Calculated properties

[DD-PBE0 on HSE06 geometries] 4H-carborundum, O atom occupying a C lattice site complexed with a Sc atom occupying a Si lattice site, 4H polytype, charge 0, spin 1/2, on the hexagonal site of C and the quasi-cubic site of Si, about C1 symmetry, nucleus: Sc with 1 O at 2.05 Å and 3 C at 2.11 to 2.15 Å, part of the defect, 3.05 Å from the atom with the most spin (remark: not checked against measurements): quadrupole coupling eQVzz/h of ⁴⁵Sc = 14.0 MHz
[PBEsol on r²SCAN+rVV10 geometries] orthorhombic (Pca2_1) HfO2(001) ferroelectric capacitor with V-terminated VN(111) electrodes at zero bias, 8 cation layers, rock-salt VN strained to match the film, abrupt interfaces, single domain, polarization referenced to cubic fluorite (remark: the same calculation in r2SCAN+rVV10 missed its lab check; includes any change in the interface's bonding): change in the electron barrier on polarization switching (pointing away from the electrode minus toward it) = -0.50 eV
[binary-encounter-Bethe (BEB) theory on G0W0 levels//ωB97X-D3(BJ)] gaseous Ru(CO)(PMe3), name: carbonyl(trimethylphosphine)ruthenium (remark: not checked against measurements; a ground state's spin is unsure): total electron-impact ionization cross section at 50 eV = 25.6 Å², total electron-impact ionization cross section at 70 eV = 26.5 Å², total electron-impact ionization cross section at 100 eV = 25.4 Å², total electron-impact ionization cross section at 200 eV = 20.0 Å², total electron-impact ionization cross section at 500 eV = 11.6 Å², total electron-impact ionization cross section at 1000 eV = 7.04 Å²
[r²SCAN+rVV10] Fe_2 adsorbed on pristine β-Si3N4(0001), most favorable lying-down configuration (remark: the surface is metastable, as it has a lower form): shortest Fe-Fe distance within the cluster = 2.44 Å, shortest distance to a surface N atom = 1.85 Å, net Bader charge on the cluster = 1.34 e, net Hirshfeld spin moment on the cluster = 6.5 μB, adhesion energy against the free cluster frozen in this shape (positive if bound) = 7.38 eV
[ωB97M-V/SMD//B3LYP-D4] first intermediate in HF-induced Si–Ge bond rupture in water for a SiF3–Ge(GeH3)3 cluster representing SiGe, 3 further explicit waters, etchant at 1 mol/L, associative path; at this point: adduct: Si-Ge Wiberg bond order (bond to the leaving group) = 0.86, intrinsic atomic orbital charge on the central Si = 1.74 e, intrinsic atomic orbital charge on the leaving Ge = -0.23 e
[harmonic transition-state theory on RPBE//rev-vdW-DF2] surface reaction ScCl3(ads) → ScCl2(ads) + Cl(ads) on Al/Sc-terminated Al3Sc(111) initially covered with C2H5 at 5.2 per nm², simulation cell of 1.16 nm² in the surface plane (remark: the saddle has no imaginary mode on a rigid slab; the layer rearranges into a higher form than its reference, and a lower one may exist; getting through the layer probably has a higher barrier; may be too fast, as any rise to the separated fragments isn't counted): log10 of the forward rate constant in s⁻¹ (200 °C) = -2.7, log10 of the forward rate constant in s⁻¹ (300 °C) = -0.3, log10 of the forward rate constant in s⁻¹ (400 °C) = 1.5, log10 of the reaction probability per collision from the gas (300 °C, if the layer doesn't block it) = -16.5
[DD-RSH-CAM] alpha-niobium(IV) oxide, F atom occupying an O lattice site, occupying 16f with 3 Nb neighbours at an average 2.08 Å (remark: a lower state may be missing; a less sure level; may be too shallow; this method missed its lab check on levels): zero phonon line (hole capture at charge 0) = 1.13 eV, relaxation energy (hole capture at charge 0) = 0.53 eV, mean phonon energy (hole capture at charge 0) = 76 meV, lower bound on the Huang Rhys factor (hole capture at charge 0) = 7.0, classical barrier to nonradiative capture (hole capture at charge 0) = 0.17 eV, emission peak if radiative (hole capture at charge 0) = 0.61 eV
[HSE06 on r²SCAN geometries] amorphous InGaZnO_x (In/Ga/Zn molar ratio 5/1/6), O atom (bonded to 3 In and 1 Zn at 1.98 to 2.30 Å), quenched, defect-free, sample ID 6 (remark: such values missed their lab check; a learned potential made the glass; the sign means little, as η is near 1): quadrupole coupling C_Q of ¹⁷O = -1.66 MHz
[LC-ωPBE-D3(BJ)/SMD//B3LYP-D4] Si-Si cleavage reaction between F⁻(aq) and the Si(SiH3)(OH)2-SiH3 cluster model of silicon, associative attack at 1 molar etchant, with 6 more water molecules included explicitly (remark: this method missed its lab check): Gibbs energy of the reactant complex relative to the separated reactants (25 °C) = 4.2 kJ/mol, Gibbs energy of the first transition state relative to the separated reactants (Si-F forms, 25 °C) = 41.0 kJ/mol, Gibbs energy of the first intermediate relative to the separated reactants (adduct, 25 °C) = 28.3 kJ/mol, Gibbs energy of the second transition state relative to the separated reactants (Si-Si breaks, 25 °C) = 55.7 kJ/mol, Gibbs energy of the second intermediate relative to the separated reactants (with the bond broken and a new group on the center, 25 °C) = 39.4 kJ/mol, Gibbs energy of the third transition state relative to the separated reactants (H transfer, 25 °C) = 35.9 kJ/mol
[HSE06 hybrid DFT] indium zinc oxide (amorphous, 1 In per 2 Zn), interstitial H (charge 0; as H on metal; nearest metals Zn at 1.7 Å, Zn at 1.8 Å, In at 2.8 Å, Zn at 2.9 Å and Zn at 3.3 Å) (remark: not checked against measurements; a learned potential made the glass; the structure isn't a minimum in HSE06): energy relative to the mean of the two neighbouring charge states (positive if this form is never stable, counting only the hydride at -1) = 2.36 eV
[r2SCAN meta-GGA] initially bare Cu(111), then modified (added O: 6.1 per nm²), recoil ejection of CuO from the surface, kick along the outward normal to the group CuO as a whole with ligands that it shared with its neighbours, which has 9 Cu-Cu and 2 O-Cu bonds to the surface and whose Cu lies 1.13 Å below the highest atom, 0.66 nm² cell at 0 K (remark: this method missed its lab check on differences between elements' cohesive energies): frozen-atom removal energy (to take neutral CuO far away with every atom frozen) = 6.01 eV
[HSE06 on r²SCAN geometries] amorphous InGaZnO_x (In/Ga/Zn molar ratio 1/3/6), In atom (bonded to 5 O; to 6 O without the defect; 2.45 Å from the defect) at an O vacancy (charge 0; the missing O was bonded to 3 In and 1 Zn; nearest metals In at 2.0 Å, Zn at 2.4 Å, In at 2.5 Å, In at 2.5 Å and In at 3.0 Å) (remark: such values missed their lab check, which had only other elements; a learned potential made the glass; it may ionize in a larger cell): quadrupole coupling C_Q of ¹¹⁵In = -206 MHz
[r2SCAN meta-GGA] H interstitial in amorphous In-Si-O (In:Si = 5:1), charge state q = +1, hydroxyl with r(O–In) = 2.14, 2.14, 2.32 Å and r(H···O) = 1.55 Å to the next O (remark: a learned potential made the glass; this method's wavenumbers just missed their lab check): harmonic O-H stretch wavenumber = 2708 cm-1, O-H bond length = 1.015 Å, Bader charge of H = 0.63 e
[r2SCAN meta-GGA] ordered Hf0.5Zr0.5O2 in Pc, C atom occupying an O lattice site complexed with an interstitial H atom, O site, 2 Hf + 2 Zr neighbours at a mean 2.19 Å, net moment 1 μB at charge 0 and 0 μB at charge -1, metastable form at charge 0 (remark: one charge is never the lowest (negative U); the host also self-traps holes; such energies were too low in their lab check): vertical emission energy if radiative (hole capture at charge -1) = 0.84 eV, vertical photoionization energy (hole release from charge 0) = 2.81 eV
[DD-PBE0 on r²SCAN geometries] additional manganese atom in the amorphous Si2N2O matrix, most stable site in each amorphous cell, cell-averaged (remark: not checked against measurements; a learned potential made the glass; the guest binds to a flaw of the glass in some cells; this method may prefer other sites): transition level above valence band (+2/0) = 2.71 eV
[ωB97X-D3(BJ)] the transition state of the gas-phase protolysis Rh(CH2CHCH2)(CO)2 + CH3C(O)OH → Rh(CH3C(O)O)(CO)2 + CH3CHCH2, singlet path: Rh-C distance (breaking bond) = 2.17 Å, Rh-C Mayer bond order (breaking bond) = 0.84, H-O distance (breaking bond) = 1.21 Å, H-O Mayer bond order (breaking bond) = 0.46, Rh-O distance (forming bond) = 2.11 Å, Rh-O Mayer bond order (forming bond) = 0.36
[PBEsol on r²SCAN geometries] AuAl2 in Fm-3m, Cd on Au's site (remark: not checked against measurements): solution energy (against bulk Cd and bulk Au) = 2.12 eV
[r²SCAN on PBEsol geometries] elemental tantalum (Ta) in Im-3m, niobium replacing tantalum at the 71-degree mixed (1/2)⟨111⟩ dislocation, 1/2⟨111⟩(110) slip system, dislocation line along ⟨111⟩, one defect every 8.5 Å along the dislocation (remark: this method missed its lab check): binding energy to the dislocation (positive if they attract) = 0.05 eV
[r²SCAN+rVV10] Ag_3 on ML 1T-SnS2, most favorable lying-down configuration: shortest Ag-Ag distance within the cluster = 2.65 Å, shortest distance to a surface S atom = 2.49 Å, net Bader charge on the cluster = 0.63 e, net Hirshfeld spin moment on the cluster = 0.0 μB, adhesion energy against the free cluster frozen in this shape (positive if bound) = 2.64 eV
[PBEsol on HSE06 geometries] corundum (aluminium oxide), C atom occupying an Al lattice site complexed with a Zn atom occupying an Al lattice site, charge -1, spin 1/2, about C1 symmetry, nucleus: Zn with 6 O at 1.92 to 2.20 Å, part of the defect, 2.84 Å from the atom with the most spin (remark: the isotropic part lacks core polarization): isotropic ⁶⁷Zn hyperfine coupling a = 2.07 MHz, axial ⁶⁷Zn hyperfine coupling b (A∥ = a + 2b) = 0.35 MHz
[r²SCAN+rVV10] HfAl2O5 with an amorphous structure, reaction Al-O + H2 → Al-H + H-O of one molecule with one Al-O bond, at a 1.79 Å scissile bond chosen as representative, where the attacked aluminum has 4 O ligands and the leaving oxygen binds 1 Al and 2 Hf at 120° and 128° to the bond (remark: a learned potential made the glass; other bonds change too; the attacked bond doesn't fully break): zero-point correction to the transition-state energy (relative to the free gas and the empty glass) = 0.13 eV, zero-point correction to the reaction energy (from the free gas and the empty glass) = 0.25 eV
[RPBE//r²SCAN+rVV10] clean GaN(10-10), reaction N2H4 → NHNH2* + H* (dissociative adsorption), 0.99 nm² slab cell (remark: not checked against measurements): adsorption energy before reaction (negative if bound) = -1.19 eV, reaction energy (from the separated reactants to the product) = -1.66 eV, reaction energy (from the separated reactants to the product, at the best site found) = -2.13 eV
[optB88-vdW//rev-vdW-DF2] the reaction NH2* + O* → NH* + OH* on Rh(100) (remark: not checked against measurements): reaction energy (each species adsorbed separately) = -0.16 eV
[TASK on r²SCAN+rVV10 geometries] ferroelectric o-phase (Pca21) Hf0.5Zr0.5O2 (001) layer between two grounded W (110) contacts, 8 cation planes thick, ordered alloy, bcc W strained to fit the film, abrupt single-domain model, polarization counted from cubic fluorite, with Mo in place of all the outermost cations and 1 O added for each outermost cation at its top interface, polarized away from the top interface (remark: not checked against measurements; sensitive to spin): out-of-plane electric field in the film (negative if it opposes the polarization) = -1.3 MV/cm
[r²SCAN+rVV10] amorphous SiO2 surface with 4.1 fluorine atoms per square nanometer, etch step (*O)SiF3 + HF(g) → *OH + SiF4(g) (HF breaking the last Si-O back bond; once the site has reacted with 2 HF), Si site with initial Si-F bond lengths of 1.56, 1.57 and 1.57 Å and Si-O of 1.60 Å, cleavage of the 1.60 Å bond, 1.45 nm² surface cell (remark: one patch of a glass that a learned potential made; one site of one small amorphous model; the surface is metastable, as it has a lower form): Si-F distance at the transition state (a bond that the reaction forms) = 1.85 Å, O-H distance at the transition state (a bond that the reaction forms) = 1.24 Å, F-H distance at the transition state (a bond that the reaction breaks) = 1.14 Å, Si-O distance at the transition state (a bond that the reaction breaks) = 1.75 Å, lower bound on the transition state's imaginary frequency = 764 cm-1
[r²SCAN+rVV10+SOC] a vacancy of Sn in free-standing monolayer 1T-SnSe2 (remark: the same atoms are lower as another defect; such values missed their lab check): transition level above valence band (+2/0) = 0.16 eV, transition level below conduction band (+2/0) = 0.92 eV, transition level relative to the vacuum level (+2/0) = -6.13 eV
[r²SCAN ΔSCF] amorphous In-Ga-Zn oxide (In:Ga:Zn = 1:4:1), metal with a share of the trapped electrons at interstitial H (charge -1; with two electrons trapped on metals) (remark: not checked against measurements; a learned potential made the glass; without the cell's charged background, about 0.2 eV higher per unit of positive charge; some sites may ionize in a larger cell; some sites include a lasting rearrangement of the glass; most sites are probably less stable than at charge +1): core-level Zn 2p binding-energy shift (relative to its element's mean in the defect-free film, mean over 6 sites where that is Zn) = -0.25 eV, core-level Zn 2p binding-energy shift (relative to its element's mean in the defect-free film, lowest of 6 sites where that is Zn) = -0.46 eV, core-level Zn 2p binding-energy shift (relative to its element's mean in the defect-free film, highest of 6 sites where that is Zn) = 0.08 eV
[HISS] interstitial O in amorphous In-Ga-Zn oxide (In:Ga:Zn = 2:1:3), at a site where it rests at charge 0 as a peroxide ion, with O bonded to Zn at 2.01 Å, Ga at 2.13 Å, Zn at 2.39 Å, and O bonded to Zn at 1.98 Å, Zn at 2.09 Å, In at 2.50 Å (remark: a learned potential made the glass; not checked against measurements, and a related check on crystals missed; a single hole may be bound too weakly; one site in one model; includes a lasting rearrangement of the glass): effective correlation energy U = -0.65 eV
[rev-vdW-DF2] NO at bare θ-TaN(0001) with Ta termination, adsorbed without dissociation, 1.12/nm² (remark: the surface is metastable, as it has a lower form; at best metastable, as a reacted form is lower in r2SCAN+rVV10): shortest bond from adsorbate N to surface Ta = 2.00 Å
[rev-vdW-DF2//r²SCAN+rVV10] hydroxylated monoclinic HfO2(-111) surface bearing 2.3 terminal OH and 2.3 bridging OH per nm², reaction O-ZrCl3* + H2O → O-ZrCl2(OH)* + HCl (co-reactant's ligand exchange; following O-H* + ZrCl4 → O-ZrCl3* + HCl; the grafted Zr is bonded to two O and one OH of the surface), periodic cell with a 1.31 nm² cross section (remark: r2SCAN+rVV10 missed its lab check on barriers; a higher saddle may lie on the way; the barrier may be largely the molecule's release from another site): activation barrier (from the adsorbed state) = 1.52 eV, transition-state energy (relative to the separated reactants) = 0.19 eV, reverse barrier (from the adsorbed products) = 0.37 eV, overall barrier (largest rise from any state to a later one, desorption included) = 1.66 eV
[RPBE] an O dangling bond (backed by two Hf) near the interface of amorphous HfO2 on monolayer MoS2, 1.2 Å into the amorphous HfO2 from interface 1, total charge 0, reaction: O-H + H′2 → O-H′ + HH′ (remark: one path at one site in one model; not checked against measurements): energy of the initial state relative to the neutral passivated site alone and H2 in the gas = 0.43 eV, energy of the transition state relative to the neutral passivated site alone and H2 in the gas = 1.55 eV, energy of the final state relative to the neutral passivated site alone and H2 in the gas = 0.43 eV
[r²SCAN+rVV10] free-standing Hf0.5Zr0.5O2 slab (parent phase: polar orthorhombic Pca21, orientation: (001), cation layers: 6), c-axis polar, Hf and Zr planes alternating, (1×2) cell, 2 OH⁻ adsorbed at the positive polar face and 2 H⁺ at the negative polar face, 1 Zn substituted for Hf and 1 O vacancy in each 53 Å² cell, dopants in the first cation layer of the negative polar face (remark: not checked against measurements; includes a lasting rearrangement of the host; sensitive to the arrangement of H; the k-mesh can miss a band edge): ionisation energy (polarization's positive face) = 6.57 eV, ionisation energy (polarization's negative face) = 6.50 eV, electron affinity (polarization's positive face) = 2.65 eV, electron affinity (polarization's negative face) = 2.58 eV, theoretical band gap (counting any surface states) = 3.91 eV